Simulation summary

When NiRuSiSn (space group Pmn2_1, orthorhombic) is calculated with PBE, the formation energy is -0.34 eV/atom.

We ran PBE+D3(BJ) on the neutral point defect v_Pt (site 3 of 3) in Pt3SSe5 (space group P3m1, trigonal) (supercell of 36 atoms) and found that its mean outward shift of the defect site's first shell of neighbours is 0.055 Å and its largest shift of a host atom is 0.179 Å.

When BiSbTe3 (space group R3m, rhombohedral) is calculated with PBE+D3 (remark: doubtful: the gap is so narrow that the bands may be crossed or inverted), the calculated smallest direct gap is 0.080 eV.

When the neutral point defect Sc_Y (site 2 of 3) in AlN6Sc2Y3 (space group P3m1, trigonal) (36-site supercell, all Δμ = 0 relative to the elemental phases) is calculated with r²SCAN, the formation energy is -0.44 eV.

We ran PBE on the (100) facet of rutile hafnium dioxide (space group P4_2/mnm, tetragonal) (12.1 Å slab) and found that its electron affinity is 3.59 eV. When HfO2 (phase not stated) is measured, the electron affinity is 2.5 eV.

We ran HSE06@PBE on the (110) facet of zinc-blende GeSi (H-terminated 11.8 Å slab) and found that its electron affinity is 3.24 eV.

We ran PBEsol on the (100) facet of C2GeSi3 (space group Imm2, orthorhombic) (7.8 Å slab) and found that its calculated band gap is 0.15 eV.

When Mo5Ta3 (space group Im-3m, cubic) is calculated with AM05, the calculated band gap is 0.00 eV.

When the neutral point defect v_Te in a sheet of gallium monotelluride (supercell of 36 atoms) is calculated with PBE+D4, the calculated widest gap near the Fermi level is 0.515 eV and the calculated gap between filled and empty levels is 0.515 eV.

When Al4As3P (space group P6_3mc, hexagonal) is calculated with PET-OMat-S (machine-learned potential), the formation energy is -0.51 eV/atom.

When a (001)-oriented slab of rubidium tetrahydridoborate (approximately 10 Å thick, indexed in the unit cell of the ordered structure) is calculated with r²SCAN, the calculated smallest direct gap is 6.378 eV.

We ran PBEsol on RuPd3 (space group Pm-3m) and found that its density of states within about 0.4 eV of the Fermi level is 1.524 states/eV per atom, its shear modulus (Hill average) is 99.39 GPa, its Young's modulus (Hill average) is 261.8 GPa, its highest zone-centre vibration of the computed cell is 228.9 cm⁻¹, its Drude plasma energy (mean over directions) is 7.399 eV and its resistivity times mean free path, ρλ (mean over directions) is 4.401 10⁻¹⁶ Ω m².

When the (001) facet of Au4Cu (space group C2/m, monoclinic) (17.5 Å slab) is calculated with PET-OMAD-S (machine-learned potential), the surface energy is 1.00 J/m2. Experiment gives Cu0.2Au0.8 (alloy) a mean surface energy of 1.14 J/m² (1123 K).

When AgCuMg2Ni2Y4 (space group Amm2, orthorhombic) is calculated with PBE, the volume is 21.8 Å³/atom.

We ran PBE on the (11-20) facet of N2TaV (space group P-6m2, hexagonal) (7.2 Å slab) and found that its density of states within about 0.2 eV of the Fermi level is 0.682 states/eV per atom.

When the point defect Sn_As (site 2 of 3) in Al3As5In2 (space group Cm, monoclinic) (on 1 of 15 sublattice sites) is calculated with SCAN (remark: doubtful: it includes the strain energy of another functional's geometry), the substitution energy is 1.99 eV.

We ran r²SCAN on Na3Au (space group Fm-3m) and found that its density of states within about 0.4 eV of the Fermi level is 0.278 states/eV per atom.

We ran PBE0@PBE on an isolated sheet of Ga2SeTe (space group P-3m1, trigonal) (3-layer) (remark: doubtful) and found that its ionization potential is 5.42 eV.

When an isolated sheet of GaIn3Se4 is calculated with PBE+D3(BJ), the electron effective mass is 0.17 m_e.

When the point defect Ni_Co (next to 6 Co, 1 Ge and 6 Si) in Co4GeSi3 (space group R3, rhombohedral) (on 1 of 16 sublattice sites) is calculated with r²SCAN, the calculated gap between filled and empty levels is 0.000 eV.

We ran LDA on Ge2S5SbSc (space group P3m1, trigonal) and found that its hole mass (harmonic mean over directions) is 1.287 m_e.

When the neutral point defect Al_As in Al5AsP4 (space group I-4, tetragonal) (40-site supercell, all Δμ = 0 relative to the elemental phases) is calculated with PBE, the formation energy is 3.93 eV.

We ran PBEsol on AgKNa2O6Ti2 (space group C2, monoclinic) (remark: doubtful: the cell and its end members may not have kept one structure) and found that its energy of mixing from KNaTiO3 and AgNaTiO3 in the C2/c structure is 4.669 meV/atom.

When Co4Cu (space group Immm, orthorhombic) is calculated with PET-OMat-S (machine-learned potential), the lowest optical phonon at the zone centre (negative if imaginary) is 107.4 cm⁻¹.

When HfO6PbSr2 (space group Fm-3m, cubic) is calculated with PBEsol, the electron effective mass is 0.32 m_e.

We ran LDA on the point defect Sn_Ti (site 2 of 2) in N2TiZr (space group Cmmm, orthorhombic) (12.5% Sn doping) and found that its density of states within about 0.4 eV of the Fermi level is 0.371 states/eV per atom.

When Nb2O8TaW (space group P-1, triclinic) is calculated with PBEsol, the density of states within about 0.4 eV of the Fermi level is 0.446 states/eV per atom.

When the (0001) facet of dirhodium trisulfide (space group R-3c, rhombohedral) (10.6 Å slab) is calculated with PET-OMAD-S+D3(BJ) (machine-learned potential), the surface energy is 1.82 J/m2.

When an isolated sheet of Ge3SSeTe (space group P3m1, trigonal) (2-layer) is calculated with rev-vdW-DF2, the cleavage energy is 1.15 J/m2.

When the neutral point defect v_Zn (6-fold site) in Ni3O8Zn2 (space group P6_3mc, hexagonal) (supercell of 26 atoms) is calculated with WC, the net spin moment of the cell is 1.999 μB and the largest spin moment on one atom is 0.400 μB.

When Co4Hf5Ni (space group P4/mmm, tetragonal) is calculated with RPBE, the density of states within about 0.4 eV of the Fermi level is 0.853 states/eV per atom and the spin polarisation near the Fermi level is 0.11 %.

When the neutral point defect v_S (next to 1 Ga and 3 Li) in lithium gallium disulfide (space group P3m1, trigonal) (36-site supercell, all Δμ = 0 relative to the elemental phases) is calculated with PBEsol, the formation energy is 1.23 eV.